Task: estimate the MS2 result for Br (#64).
Answer: theoretical band gap 1.7 eV

Task: estimate the MACE-MPA-0 (machine-learned potential) result for Hg2Ge2Sb3P (#5).
Answer: energy of formation 0.1 eV/atom

Task: estimate the rVV10 result for C10H8As3O6V (#5).
Answer: volume 13 Å³/atom

Q: What does PET-OMat-S (machine-learned potential) give for UCd (#123)?
A: The energy of formation is 0.2 eV/atom.